Calculated properties

r2SCAN+rVV10 run on a-Si2N2O with mixed termination (1.7 NH2 + 3.4 OH + 3.4 NH per nm²), reaction O-H* + SiH4 → O-SiH3* + H2, in-plane cell area 1.18 nm² (remark: one patch of a glass that a learned potential made; the slab has a lower form) finished: Bader charge of the reacting O atom at the transition state = -1.57 e, Bader charge of the reacting Si atom at the transition state = 2.88 e
B2GP-PLYP-D3(BJ)//ωB97X-D3(BJ) run on the gas-phase dissociative ionization e⁻ + Ru(PhEt)(cod) → Ru(PhEt)⁺ + cod + 2 e⁻, PhEt: ethylbenzene, cod: 1,5-cyclooctadiene (remark: not checked against measurements) finished: thermodynamic threshold (T = 0 K) = 10.42 eV
BEEF-vdW on rev-vdW-DF2 geometries run on bare rutile TiO2(110), ordered monolayer of the thiol C18H38S (R-SH → RS* + H*, R = octadecyl, H* on a surface anion), surface density 5.23 molecules per nm², 2 in each cell (remark: not checked against measurements; sensitive to the slab's thickness; not every molecule is bonded to the surface; protons moved, so the layer isn't quite the equation's product) finished: grafting energy per molecule from the vapour onto the ungrafted surface (favourable when negative) = -1.47 eV
r2SCAN+rVV10 run on initially clean amorphous HfO2 after adsorption of 7.5 HBr/nm², 1.20 nm² slab cell (remark: a rebuilt layer, which a real surface needn't reach; from a provisional projection; one patch of a glass that a learned potential made) finished: mean ICOHP of the intact O–Hf back bonds before modification, for surface O bonded to 1 H of the added atoms = -5.27 eV, mean ICOHP per intact O–Hf back bond in the modified surface, surface O carrying 1 added H = -3.69 eV
r2SCAN-D4//ωB97X-D3(BJ) run on the gas-phase dissociation ZnHBr → ZnH + Br (remark: not checked against measurements) finished: BDE(0 K) = 4.07 eV
r2SCAN + Landauer transport run on Σ25 (534)[11-2] symmetric tilt grain boundary in fcc Cu (remark: this method missed its lab check) finished: RA = 0.223 fΩ m², 1 − T̄ (T̄ = mean electron transmission probability) = 20.0 %, Landauer conductance per unit cross-sectional area = 0.8968 ×10¹⁵ S/m²
RPBE on rescaled rev-vdW-DF2 geometries run on layer of atomic F on the Al/Sc-terminated Al3Sc(111) surface, 10.3 F atoms per nm² (remark: the same calculation in rev-vdW-DF2 missed its lab check on pure metals; metastable, as a structure with a displaced host atom lies lower) finished: mean adsorption energy per F atom (F taken from gaseous HF minus ½ H2, negative if exothermic) = -1.45 eV
ωB97M-V with measured sublimation enthalpies and rev-vdW-DF2's formation energy of the solid run on reaction Ti(N(CH3)2)2Cl2(g) + Si3H8(g) → TiSi2(s) + 2 CH3NCH2(g) + SiCl2(g) + 5 H2(g) (remark: this method missed its lab check) finished: reaction enthalpy at 298 K = 2.55 eV
ωB97M-V//ωB97X-D3(BJ) run on gaseous HBr, name: hydrogen bromide (remark: not checked against measurements; the ion is at best metastable) finished: adiabatic electron affinity EA_ad (anion fragments into a weakly bound complex) = -0.22 eV
HSE06 on r2SCAN+rVV10 geometries run on V-doped 2H-MoS2 (P63/mmc) with 4.17% of Mo sites substituted (7.7×10²⁰ cm⁻³), layered crystal in bulk form, neutral dopant superlattice, r2SCAN+rVV10 cell parameters of the undoped host, SOC excluded (remark: not checked against measurements) finished: hole Fermi energy measured down from the top of the valence band = 0.388 eV, energy difference between the conduction band edge and the Fermi level (Ec − EF) = 1.764 eV
rev-vdW-DF2 run on SiClN(CH3)2 on the Si-terminated (110) surface of Mo5Si3 finished: d_min(Si–Mo), adsorbate Si to surface Mo = 2.48 Å, r_max(C–N), adsorbate-internal bonds = 1.46 Å, d(N–Si) in the adsorbate = 1.73 Å, d(Si–Cl) in the adsorbate = 2.12 Å
harmonic transition-state theory on RPBE//rev-vdW-DF2 run on CH3NHCCH2(ads) → CH2CNHCH2(ads) + H(ads) on the Ru(0001) surface finished: log10 of the forward rate constant in s⁻¹ at 200 °C = 5.0, log10 of the forward rate constant in s⁻¹ at 300 °C = 6.3, log10 of the forward rate constant in s⁻¹ at 400 °C = 7.3, common logarithm of the rate constant of the back reaction in s⁻¹ per site, at 300 °C and unit coverages = 5.5